SmZn<sub>12</sub> (space group I4/mmm, No. 139); r2SCAN; bulk modulus B<sub>0</sub>: 94 GPa
RbCu<sub>2</sub>In<sub>9</sub> (space group P6/mmm, No. 191); r2SCAN+rVV10; bulk modulus B<sub>0</sub>: 43 GPa
tricalcium aluminate (Ca<sub>3</sub>Al<sub>2</sub>O<sub>6</sub>) (space group I4/mmm, No. 139); r2SCAN+rVV10; bulk modulus B<sub>0</sub>: 153 GPa
Y<sub>4</sub>CN (space group Imma, No. 74); r2SCAN+rVV10; bulk modulus B<sub>0</sub>: 80 GPa
fcc palladium; r2SCAN+rVV10; bulk modulus B<sub>0</sub>: 196 GPa; vs experimental value: bulk modulus = 195 GPa (corrected for zero-point effects)
Cu<sub>2</sub>HfTe<sub>3</sub> (space group C2/m, No. 12); r2SCAN+rVV10; bulk modulus B<sub>0</sub>: 51 GPa
MoI2 (space group Cmce); r2SCAN+rVV10; bulk modulus B<sub>0</sub>: 15 GPa
TaW<sub>2</sub> (space group Fmmm, No. 69); r2SCAN; bulk modulus B<sub>0</sub>: 279 GPa